Calculated properties

1. gas-phase dissociation YCl3(PMe3) → YCl2(PMe3) + Cl: B2GP-PLYP-D3(BJ)//ωB97X-D3(BJ) (remark: not checked against measurements) bond dissociation energy at 0 K 5.81 eV